Calculated properties

| compound | case | method | remark | result |
|---|---|---|---|---|
| low-cristobalite SiO<sub>2</sub>(101) carrying 4.9 single silanol (≡Si–OH) sites per nm² | etch step (*O)TiF3 + HF(g) → *OH + TiF4(g) (HF breaking the last Ti-O back bond; once the site has reacted with 2 HF; Ti in place of the reacting Si atom; the site also has a dative bond to *OH), cell area 1.63 nm² | r2SCAN+rVV10 | so low a frequency is only rough | lower limit for the imaginary reaction-coordinate frequency of the activated complex 163 cm^-1 |
| Si(100)-(2×1), with one H on each dimer atom | etch step (*Si)2(*SiH)SiH + H2O(g) + H2O(g) → (*Si)2SiH(OH) + *SiH2 + H2O(g) (H2O breaking the Si-Si dimer bond, with a second H2O as the proton's relay), 1.18 nm² cell | r2SCAN+rVV10 | - | lower bound on the barrier's imaginary frequency along the reaction coordinate at the transition state 171 cm^-1 |